orthorhombic BeZnTe2 [#31] (-2.4% uniaxial strain along [001]) was studied in r2SCAN, where its lattice parameter a equals 4.188 Å, its unit-cell edge length b equals 8.403 Å, its lattice constant c equals 5.741 Å, its density equals 5.417 g cm⁻³, its average nearest-neighbour interatomic distance equals 2.485 Å and its shortest bond length from Be to its first coordination sphere equals 2.440 Å.